non-crystalline SiO2 with 4.1 surface OH groups per square nanometer, tris(dimethylamino)silane adsorbed, 1.45 nm² periodic slab, gas held at 10 Pa; transition-state theory on r2SCAN+rVV10 (remark: not checked against measurements; one patch of a glass that a learned potential made; the slab has a lower form); lg θ_eq for molecular adsorption at 250 °C, with no reactions considered -4.4
Cu2O(100) with bridging OH at an areal density of 5.6/nm², standing in for copper's native oxide, MoCl5 adsorbed on a full inhibitor layer of acetic acid (bound by AcOH + OH* → C2H3O2* + H2O; 5.6 per nm²), less one molecule per cell,, 1.43 nm² periodic slab, gas held at 10 Pa; transition-state theory on rev-vdW-DF2//r2SCAN+rVV10 (remark: not checked against measurements; with estimated vibrations); lg θ_eq for molecular adsorption at 400 °C, with no reactions considered -8.1
bare molybdenum(110), MoCl5 adsorbed on a full inhibitor layer of N,N-dimethylaniline (bound by PhNMe2 → C8H10N* + ½ H2; 2.0 per nm²), 1.54 nm² periodic slab, gas held at 10 Pa; transition-state theory on r2SCAN+rVV10 (remark: not checked against measurements; with estimated vibrations); lg θ_eq for molecular adsorption at 400 °C, with no reactions considered 0.0
bare Ru(0001), tetrakis(ethylmethylamido)hafnium adsorbed on a full inhibitor layer of acetic acid (bound by AcOH → C2H3O2* + ½ H2; 7.6 per nm²), less one molecule per cell,, 1.57 nm² cell, gas at 10 Pa; transition-state theory on optB88-vdW//r2SCAN+rVV10 (remark: not checked against measurements; with estimated vibrations); lg θ_eq for molecular adsorption at 250 °C, with no reactions considered -8.4
non-crystalline HfO2 with 6.7 surface OH groups per square nanometer, H2O adsorbed on a full inhibitor layer of 3-hexyne (bound by hexyne + H* → C6H11*; 2.5 per nm²), 1.19 nm² periodic slab, gas held at 10 Pa; transition-state theory on ωB97M-V//r2SCAN+rVV10 (remark: r2SCAN+rVV10 missed its lab check on layers' densities and losses; one patch of a glass that a learned potential made); lg θ_eq for molecular adsorption at 250 °C, with no reactions considered -3.0
non-crystalline Al2O3 with 7.2 surface OH groups per square nanometer, MoO2Cl2 adsorbed on a full inhibitor layer of hexamethyldisilazane (bound by SiMe3(NHSiMe3) + H* → SiC3H9* + SiC3H11N; 2.7 per nm²), 1.11 nm² periodic slab, gas held at 10 Pa; transition-state theory on ωB97M-V//r2SCAN+rVV10 (remark: not checked against measurements; one patch of a glass that a learned potential made; the slab has a lower form; with estimated vibrations); lg θ_eq for molecular adsorption at 400 °C, with no reactions considered -9.6
amorphous Si3N4 with 4.3 NH2 and 4.3 NH per nm², carrying the product of Ru(chd)(CO)3 → Ru(chd)(CO)2* + CO, H2 adsorbed, 1.16 nm² periodic slab, gas held at 10 Pa; transition-state theory on optB88-vdW//r2SCAN+rVV10 (remark: not checked against measurements; one patch of a glass that a learned potential made; the slab has a lower form); lg θ_eq for molecular adsorption at 250 °C, with no reactions considered -6.7
pristine TiN(100), phenol adsorbed, 1.16 nm² periodic slab, gas held at 10 Pa; transition-state theory on optB88-vdW//r2SCAN+rVV10 (remark: not checked against measurements); lg θ_eq for molecular adsorption at 250 °C, with no reactions considered -3.4